Computed values

Compound	System	Theory	Remark	Result
amorphous InGaO_x (In/Ga = 1/5)	O atom (neighbours Ga at 1.80 Å (which has 4 O), Ga at 1.80 Å (4 O); 2.68 Å from the defect) at an O vacancy with one H 3.2 Å away (charge -1; as H on metal; the missing O was bonded to 3 Ga; the metals nearest to the vacant site are Ga at 1.6 Å, In at 1.8 Å, Ga at 2.1 Å, Ga at 3.1 Å and Ga at 3.4 Å)	LAK on r2SCAN geometries	such values missed their lab check; a learned potential made the glass; metals trap two of the electrons, and in HSE06 such forms are almost never as stable as charge +1	NQCC C_Q for ¹⁷O 5.05 MHz; electric field gradient asymmetry parameter 0.88
amorphous InZnO_x (In/Zn = 2/1)	O atom (bonded to 2 In and 2 Zn; 2.85 Å from the defect) at an O vacancy (charge +2; the missing O was bonded to 3 In and 1 Zn; nearest metals In at 2.3 Å, In at 2.3 Å, In at 2.6 Å, Zn at 2.7 Å and In at 3.3 Å)	LAK on r2SCAN geometries	such values missed their lab check; a learned potential made the glass; includes a lasting rearrangement of the glass	NQCC C_Q for ¹⁷O -1.76 MHz
amorphous In-Ga-Zn oxide (In:Ga:Zn = 10:1:1)	O atom (bonded to 3 In; 3.29 Å from the defect) at an O vacancy (charge 0; the missing O was bonded to 4 In; nearest metals In at 1.7 Å, In at 2.0 Å, In at 2.5 Å, In at 2.9 Å and Zn at 3.7 Å)	LAK on r2SCAN geometries	such values missed their lab check; a learned potential made the glass; the sign means little, as η is near 1	NQCC C_Q for ¹⁷O -2.47 MHz
amorphous GaZnO_x (Ga/Zn = 1/5)	O atom (bonded to 1 Ga and 3 Zn; 3.14 Å from the defect) at an O vacancy (charge 0; the missing O was bonded to 1 Ga and 3 Zn; nearest metals Zn at 1.6 Å, Ga at 1.6 Å, Zn at 2.4 Å, Zn at 2.4 Å and Ga at 3.2 Å)	LAK on r2SCAN geometries	such values missed their lab check; a learned potential made the glass	NQCC C_Q for ¹⁷O 3.69 MHz
amorphous InZnO_x (In/Zn = 1/1)	O atom (bonded to 4 In; 3.98 Å from the defect) at an O vacancy (charge 0; the missing O was bonded to 1 In and 3 Zn; nearest metals In at 1.9 Å, Zn at 2.0 Å, Zn at 2.3 Å, Zn at 2.4 Å and In at 2.9 Å)	r²SCAN	such values missed their lab check; a learned potential made the glass; it may ionize in a larger cell	NQCC C_Q for ¹⁷O 2.45 MHz; electric field gradient asymmetry parameter 0.64
amorphous InGaO_x (In/Ga = 1/2)	O atom (bonded to 1 In and 2 Ga at 1.86 to 2.06 Å), quenched structure 6, no defects	HSE06 on r2SCAN geometries	such values missed their lab check; a learned potential made the glass	NQCC C_Q for ¹⁷O 5.64 MHz
amorphous Ga-Zn oxide (Ga:Zn = 1:1)	O atom (bonded to 4 Zn; 3.75 Å from the defect) at an O vacancy (charge +2; the missing O was bonded to 1 Ga and 3 Zn; nearest metals Ga at 2.1 Å, Zn at 2.2 Å, Zn at 2.3 Å, Zn at 2.4 Å and Zn at 3.7 Å)	r²SCAN	such values missed their lab check; a learned potential made the glass; the sign means little, as η is near 1	NQCC C_Q for ¹⁷O 2.33 MHz; electric field gradient asymmetry parameter 0.90
amorphous In-Ga-Zn oxide (In:Ga:Zn = 3:2:1)	O atom (bonded to 1 In and 2 Ga at 1.83 to 2.17 Å), defect-free, quenched sample 7	HSE06 on r2SCAN geometries	such values missed their lab check; a learned potential made the glass	NQCC C_Q for ¹⁷O 4.78 MHz
amorphous Ga2O3	O atom (bonded to 3 Ga; 3.86 Å from the defect) at interstitial H (charge +1; as a hydroxyl; nearest metals Ga at 2.4 Å, Ga at 2.7 Å, Ga at 3.1 Å, Ga at 3.3 Å and Ga at 3.3 Å)	HSE06 on r2SCAN geometries	such values missed their lab check; a learned potential made the glass	NQCC C_Q for ¹⁷O 6.03 MHz
amorphous In-Ga-Zn oxide (In:Ga:Zn = 2:2:1)	O atom (bonded to 4 In; to 3 In without the defect; 3.24 Å from the defect) at interstitial H (charge +1; as a hydroxyl; nearest metals In at 2.7 Å, Zn at 2.9 Å, In at 3.0 Å, Zn at 3.0 Å and In at 3.0 Å)	HSE06 on r2SCAN geometries	such values missed their lab check; a learned potential made the glass; includes a lasting rearrangement of the glass	NQCC C_Q for ¹⁷O 2.70 MHz
amorphous In-Ga-Zn oxide (In:Ga:Zn = 5:1:6)	O atom (bonded to 1 In and 3 Zn; 2.93 Å from the defect) at an O vacancy with one H 2.7 Å away (charge -1; as H on metal; the missing O was bonded to 1 In, 1 Ga and 1 Zn; the metals nearest to the vacant site are Ga at 1.6 Å, Zn at 1.7 Å, In at 2.3 Å, Zn at 3.2 Å and Zn at 3.7 Å)	r²SCAN	such values missed their lab check; a learned potential made the glass; it may ionize in a larger cell; metals trap two of the electrons, and in HSE06 such forms are almost never as stable as charge +1	NQCC C_Q for ¹⁷O 1.33 MHz; electric field gradient asymmetry parameter 0.49
amorphous In-Ga-Zn oxide (In:Ga:Zn = 2:1:2)	O atom (bonded to 1 Ga and 2 Zn at 1.84 to 1.99 Å), defect-free, quenched sample 6	r²SCAN	such values missed their lab check; a learned potential made the glass	NQCC C_Q for ¹⁷O 3.74 MHz; electric field gradient asymmetry parameter 0.44
amorphous oxide with a metal composition of In:Ga:Zn = 2:3:1	O atom (bonded to 2 Ga and 1 Zn at 1.83 to 1.99 Å), quenched structure 5, no defects	r²SCAN	such values missed their lab check; a learned potential made the glass	NQCC C_Q for ¹⁷O -3.25 MHz; electric field gradient asymmetry parameter 0.74
amorphous InZnO_x (In/Zn = 1/2)	O atom (bonded to 1 In and 3 Zn; 2.85 Å from the defect) at an O vacancy holding one H (charge +1; as H on metal; the missing O was bonded to 1 In and 3 Zn; nearest metals Zn at 1.7 Å, Zn at 2.0 Å, Zn at 2.3 Å, In at 2.8 Å and In at 3.1 Å)	r²SCAN	such values missed their lab check; a learned potential made the glass; includes a lasting rearrangement of the glass	NQCC C_Q for ¹⁷O -1.84 MHz; electric field gradient asymmetry parameter 0.29
amorphous InGaO_x (In/Ga = 1/1)	O atom (bonded to 2 In and 1 Ga; 2.89 Å from the defect) at interstitial H (charge -1; as H on metal; nearest metals Ga at 1.7 Å, Ga at 2.0 Å, In at 3.1 Å, In at 3.1 Å and In at 3.3 Å)	HSE06 on r2SCAN geometries	such values missed their lab check; a learned potential made the glass; usually not the lowest form at this charge	NQCC C_Q for ¹⁷O 4.95 MHz
amorphous InGaO_x (In/Ga = 2/1)	O atom (bonded to 2 In and 1 Ga; 2.58 Å from the defect) at interstitial H (charge +1; as a hydroxyl; nearest metals In at 2.5 Å, In at 2.6 Å, In at 2.7 Å, In at 2.7 Å and Ga at 3.2 Å)	r²SCAN	such values missed their lab check; a learned potential made the glass	NQCC C_Q for ¹⁷O 4.38 MHz; electric field gradient asymmetry parameter 0.37
amorphous oxide with a metal composition of In:Ga:Zn = 3:1:1	O atom (bonded to 4 In; 2.84 Å from the defect) at an O vacancy with one H 2.8 Å away (charge -1; as H on metal; the missing O was bonded to 3 In; the metals nearest to the vacant site are In at 1.6 Å, In at 1.8 Å, In at 2.3 Å, In at 3.2 Å and Ga at 3.6 Å)	HSE06 on r2SCAN geometries	such values missed their lab check; a learned potential made the glass; it may ionize in a larger cell; metals trap two of the electrons, and in HSE06 such forms are almost never as stable as charge +1	NQCC C_Q for ¹⁷O 2.28 MHz
amorphous oxide with a metal composition of In:Ga:Zn = 1:2:1	O atom (bonded to 3 Ga; 3.79 Å from the defect) at interstitial H (charge -1; as a hydroxyl; nearest metals Zn at 2.3 Å, Zn at 2.4 Å, Ga at 2.6 Å, Zn at 2.8 Å and Ga at 3.1 Å)	r²SCAN	such values missed their lab check; a learned potential made the glass; metals trap two of the electrons, and in HSE06 such forms are almost never as stable as charge +1	NQCC C_Q for ¹⁷O 4.41 MHz; electric field gradient asymmetry parameter 0.14
amorphous oxide with a metal composition of In:Ga:Zn = 2:1:3	O atom (bonded to 1 In and 2 Zn; 3.89 Å from the defect) at interstitial H (charge -1; as H on metal; nearest metals Zn at 1.6 Å, In at 1.9 Å, In at 3.1 Å, In at 3.3 Å and Zn at 3.5 Å)	r²SCAN	such values missed their lab check; a learned potential made the glass; usually not the lowest form at this charge	NQCC C_Q for ¹⁷O 3.75 MHz; electric field gradient asymmetry parameter 0.64
amorphous GaZnO_x (Ga/Zn = 2/1)	O atom (bonded to 3 Ga; 2.85 Å from the defect) at an O vacancy holding one H (charge -1; as H on metal; the missing O was bonded to 2 Ga and 1 Zn; nearest metals Ga at 1.7 Å, Zn at 2.0 Å, Ga at 2.5 Å, Zn at 3.0 Å and Ga at 3.1 Å)	r²SCAN	such values missed their lab check; a learned potential made the glass; metals trap two of the electrons	NQCC C_Q for ¹⁷O 5.13 MHz; electric field gradient asymmetry parameter 0.43
amorphous oxide with a metal composition of In:Ga:Zn = 1:4:1	O atom (bonded to 1 In, 1 Ga and 1 Zn; 3.76 Å from the defect) at interstitial H (charge +1; as a hydroxyl; nearest metals Ga at 2.3 Å, In at 2.8 Å, Ga at 3.0 Å, Zn at 3.1 Å and Ga at 3.2 Å)	r²SCAN	such values missed their lab check; a learned potential made the glass; includes a lasting rearrangement of the glass	NQCC C_Q for ¹⁷O 5.26 MHz; electric field gradient asymmetry parameter 0.62
amorphous InGaO_x (In/Ga = 3/1)	O atom (bonded to 2 In and 1 Ga at 1.83 to 2.15 Å), quenched structure 8, no defects	r²SCAN	such values missed their lab check; a learned potential made the glass	NQCC C_Q for ¹⁷O 5.96 MHz; electric field gradient asymmetry parameter 0.28
amorphous In-Ga-Zn oxide (In:Ga:Zn = 4:1:1)	O atom (neighbours Ga at 1.91 Å (which has 3 O), In at 2.20 Å (6 O), In at 2.22 Å (5 O), In at 2.31 Å (6 O); 2.61 Å from the defect) at an O vacancy with one H 3.5 Å away (charge -1; as H on metal; the missing O was bonded to 2 In and 1 Ga; the metals nearest to the vacant site are In at 1.7 Å, In at 1.8 Å, In at 2.1 Å, In at 3.0 Å and In at 3.6 Å)	HSE06 on r2SCAN geometries	such values missed their lab check; a learned potential made the glass; it may ionize in a larger cell; metals trap two of the electrons, and in HSE06 such forms are almost never as stable as charge +1	NQCC C_Q for ¹⁷O -1.04 MHz; electric field gradient asymmetry parameter 0.68
amorphous GaZnO_x (Ga/Zn = 1/2)	O atom (bonded to 1 Ga and 2 Zn; 3.78 Å from the defect) at an O vacancy holding one H (charge +1; as H on metal; the missing O was bonded to 1 Ga and 3 Zn; nearest metals Ga at 1.8 Å, Zn at 2.0 Å, Zn at 2.3 Å, Zn at 3.1 Å and Ga at 3.4 Å)	LAK on r2SCAN geometries	such values missed their lab check; a learned potential made the glass; includes a lasting rearrangement of the glass	NQCC C_Q for ¹⁷O 4.10 MHz
amorphous GaZnO_x (Ga/Zn = 5/1)	O atom (bonded to 2 Ga; 1.55 Å from the defect) at interstitial H (charge -1; as a hydroxyl; nearest metals Ga at 2.4 Å, Ga at 2.5 Å, Ga at 2.6 Å, Ga at 2.6 Å and Ga at 2.9 Å)	LAK on r2SCAN geometries	such values missed their lab check; a learned potential made the glass; metals trap two of the electrons; includes a lasting rearrangement of the glass	NQCC C_Q for ¹⁷O -4.33 MHz
amorphous InZnO_x (In/Zn = 5/1)	O atom (bonded to 3 In and 1 Zn; 3.85 Å from the defect) at an O vacancy (charge +2; the missing O was bonded to 2 In and 1 Zn; nearest metals Zn at 2.3 Å, In at 2.3 Å, In at 2.5 Å, Zn at 3.0 Å and Zn at 3.1 Å)	HSE06 on r2SCAN geometries	such values missed their lab check; a learned potential made the glass	NQCC C_Q for ¹⁷O 2.28 MHz
amorphous In-Ga-Zn oxide (In:Ga:Zn = 2:1:1)	O atom (bonded to 1 In and 2 Ga; 3.15 Å from the defect) at an O vacancy with one H 3.4 Å away (charge -1; as H on metal; the missing O was bonded to 3 In and 1 Zn; the metals nearest to the vacant site are Ga at 1.6 Å, In at 1.7 Å, In at 2.4 Å, Zn at 3.0 Å and In at 3.6 Å)	LAK on r2SCAN geometries	such values missed their lab check; a learned potential made the glass; metals trap two of the electrons, and in HSE06 such forms are almost never as stable as charge +1; the sign means little, as η is near 1	NQCC C_Q for ¹⁷O -4.49 MHz
low-density amorphous structure of InGaZnO₄ at 5.53 grams per cubic centimetre	O atom (bonded to 1 In, 1 Ga and 1 Zn; 3.37 Å from the defect) at two interstitial H from a split H2 (charge 0; as one H on metal and a hydroxyl; the metals nearest to either H are Zn at 1.7 Å, Zn at 1.7 Å, Zn at 2.3 Å, Ga at 2.4 Å and Ga at 2.6 Å)	HSE06 on r2SCAN geometries	such values missed their lab check; a learned potential made the glass	NQCC C_Q for ¹⁷O 5.03 MHz